Calculated properties

tetragonal BaMg2AgSi (space group I4mm, tetragonal) (+3% isotropic strain within the (001) plane) was studied in GGA-PBEsol, where its E_strained − E_unstrained equals 9.088 meV/atom and its average in-plane stress (tensile positive) equals 2.003 GPa.
chalcopyrite ZnGeAs2 (space group I-42d) (+2% biaxial strain in the (100) plane) was studied in SevenNet-0 (machine-learned potential), where its E_strained − E_unstrained equals 3.189 meV/atom and its average in-plane stress (tensile positive) equals 1.099 GPa.
Within CHGNet 0.3.0 (machine-learned potential), K4InBrCl4 (space group Cm) (+1.2% biaxial strain in the (001) plane) is found to have an E_strained − E_unstrained of 0.686 meV/atom and an average in-plane stress (tensile positive) of 0.275 GPa.
tetragonal Pb3SnSe2Te2 (space group P4/mmm, tetragonal) (ε_[110] = +1.5%, uniaxial) was studied in MS1, where its E_strained − E_unstrained equals 2.429 meV/atom and its uniaxial stress (+ tensile, − compressive) equals 1.678 GPa.
Within GGA-PBEsol, rhombohedral La4Ti3O12 (space group R-3, rhombohedral) ((11-20)-plane biaxial strain: -3%, cell clamped out of plane) (remark: doubtful: two programs disagree under PBEsol) is found to have an E_strained − E_unstrained of 28.83 meV/atom.
tetragonal Sc2Pd2Pb (space group P4/mbm, tetragonal) (+3% isotropic strain within the (110) plane) was studied in HSE06 (remark: doubtful), where its E_strained − E_unstrained equals 14.95 meV/atom.
Within MACE-MPA-0+D3(BJ) (machine-learned potential), trigonal Mg6SeS2Te3 (space group P31m, trigonal) (+1% isotropic strain within the (0001) plane) is found to have an E_strained − E_unstrained of 1.367 meV/atom and an average in-plane stress (tensile positive) of 0.780 GPa.
Within MACE-MPA-0 (machine-learned potential), purple plague (AuAl2) (ε_[110] = +1%, uniaxial) is found to have an E_strained − E_unstrained of 0.765 meV/atom and a uniaxial stress (+ tensile, − compressive) of 1.329 GPa.
Within PET-OMat-S (machine-learned potential), cubic LiCu3ZrTe4 (space group P-43m, cubic) ([001]–[110] shear strain: +3.6%) is found to have an E_strained − E_unstrained of 1.258 meV/atom and a stress in shear of 0.475 GPa.
Within GFN1-xTB (tight binding), monoclinic In2Ga2P3As (space group Pm, monoclinic) (+1.5% isotropic strain within the (001) plane) is found to have an E_strained − E_unstrained of 4.107 meV/atom and an average in-plane stress (tensile positive) of 1.760 GPa.
Within MACE-MPA-0 (machine-learned potential), orthorhombic W3Mo4 (space group Fmm2, orthorhombic) (ε_[001] = -0.8%, uniaxial) is found to have an E_strained − E_unstrained of 1.091 meV/atom and a uniaxial stress (+ tensile, − compressive) of -2.770 GPa.
Within PET-OMAD-S (machine-learned potential), monoclinic Hf5TiRh8In2 (space group P2/m, monoclinic) (+1.2% isotropic strain within the (100) plane) is found to have an E_strained − E_unstrained of 3.632 meV/atom and an average in-plane stress (tensile positive) of 2.875 GPa.
Within r²SCAN, monoclinic Cd5BeS3Te3 (space group Cm, monoclinic) (-3.6% isotropic strain within the (001) plane) (remark: doubtful) is found to have an E_strained − E_unstrained of 16.68 meV/atom.
tetragonal SnZrO3 (space group P4mm, tetragonal) (ε_[110] = +0.5%, uniaxial) was studied in MACE-MPA-0+D3(BJ) (machine-learned potential), where its E_strained − E_unstrained equals 0.143 meV/atom and its uniaxial stress (+ tensile, − compressive) equals 0.621 GPa.
trigonal AuAgPd2In2 (space group P3m1, trigonal) ((0001)-plane biaxial strain: +3%, cell clamped out of plane) was studied in r²SCAN (remark: doubtful), where its E_strained − E_unstrained equals 27.79 meV/atom.
rhombohedral Fe4ZnGa3 (space group R-3m, rhombohedral) (ε_[1-100] = -0.8%, uniaxial) was studied in PET-OMat-S (machine-learned potential), where its E_strained − E_unstrained equals -8.132 meV/atom and its uniaxial stress (+ tensile, − compressive) equals 3.526 GPa.
Within PET-OMAD-S (machine-learned potential), orthorhombic B8P6SbAs (space group Amm2, orthorhombic) (ε_[001] = -2.4%, uniaxial) is found to have an E_strained − E_unstrained of 5.091 meV/atom and a uniaxial stress (+ tensile, − compressive) of -5.343 GPa.
Within SCAN, rhombohedral Pb7Se3Te4 (space group R-3m, rhombohedral) (ε_[0001] = +1.6%, uniaxial) is found to have an E_strained − E_unstrained of 1.107 meV/atom and a uniaxial stress (+ tensile, − compressive) of 0.715 GPa.
rhombohedral Sb2Se2Te (space group R-3m, rhombohedral) (ε_[0001] = -2%, uniaxial) was studied in rVV10, where its E_strained − E_unstrained equals 1.362 meV/atom and its uniaxial stress (+ tensile, − compressive) equals -0.734 GPa.
γ-CuTi-type TiAg (ε_[110] = +1.6%, uniaxial) was studied in PET-OMAD-S (machine-learned potential), where its E_strained − E_unstrained equals 0.272 meV/atom and its uniaxial stress (+ tensile, − compressive) equals 0.326 GPa.
triclinic C4H6Cl10Ge4 (space group P-1, triclinic) (ε_[010] = +1%, uniaxial) was studied in rVV10, where its E_strained − E_unstrained equals 0.072 meV/atom and its uniaxial stress (+ tensile, − compressive) equals 0.056 GPa.
demicheleite-(Br) (BiSBr) ((010)-plane biaxial strain: +3.6%, cell clamped out of plane) was studied in rev-vdW-DF2, where its E_strained − E_unstrained equals 8.345 meV/atom and its average in-plane stress (tensile positive) equals 1.271 GPa.
Within rVV10, rhombohedral SnSc6Te10 (space group R-3m, rhombohedral) ((0001)-plane biaxial strain: +3%, cell clamped out of plane) (remark: doubtful: two programs disagree under rVV10) is found to have an E_strained − E_unstrained of 14.68 meV/atom.
Within rMS-RPBEl, tetragonal Cr2FeGaN (space group P4/mmm, tetragonal) (-1.2% isotropic strain within the (001) plane) (remark: doubtful) is found to have an E_strained − E_unstrained of 4.260 meV/atom and an average in-plane stress (tensile positive) of -5.392 GPa.
Ba3BiO (space group Pm-3m) (-1% biaxial strain in the (111) plane) was studied in PET-OMat-S (machine-learned potential), where its E_strained − E_unstrained equals 1.430 meV/atom and its average in-plane stress (tensile positive) equals -0.688 GPa.
high quartz (SiO2) (ε_[0001] = -0.8%, uniaxial) was studied in PET-OMat-S+D3(BJ) (machine-learned potential), where its E_strained − E_unstrained equals 0.272 meV/atom and its uniaxial stress (+ tensile, − compressive) equals -0.793 GPa.
orthorhombic Zn3Hg2S4Te (space group Imm2, orthorhombic) (-1.6% isotropic strain within the (001) plane) was studied in Stillinger-Weber (force field), where its E_strained − E_unstrained equals 3.721 meV/atom and its average in-plane stress (tensile positive) equals -1.564 GPa.
Within SevenNet-l3i5 (machine-learned potential), tetragonal CrRuFe2 (space group P4/mmm, tetragonal) (ε_[110] = +0.8%, uniaxial) is found to have an E_strained − E_unstrained of 0.615 meV/atom and a uniaxial stress (+ tensile, − compressive) of 2.046 GPa.
trigonal Sc2H2FBr3 (space group P3m1, trigonal) ([11-20]–[0001] shear strain: +6.75%) was studied in rev-vdW-DF2, where its E_strained − E_unstrained equals 1.441 meV/atom and its stress in shear equals 0.341 GPa.
Within PET-MAD-S 1.6 (machine-learned potential), tetragonal VPO5 (space group P4_2/mbc, tetragonal) (ε_[001] = +1%, uniaxial) is found to have an E_strained − E_unstrained of 0.691 meV/atom and a uniaxial stress (+ tensile, − compressive) of 1.698 GPa.
Within PET-OMat-S (machine-learned potential), tetragonal Sc4CoAg3 (space group P4/mmm, tetragonal) (ε_[001] = +3.6%, uniaxial) is found to have an E_strained − E_unstrained of 3.428 meV/atom and a uniaxial stress (+ tensile, − compressive) of 1.480 GPa.
Within PET-OMat-S (machine-learned potential), VTl2F4 (space group I4/mmm) (-2% biaxial strain in the (110) plane) is found to have an E_strained − E_unstrained of 2.794 meV/atom and an average in-plane stress (tensile positive) of -1.289 GPa.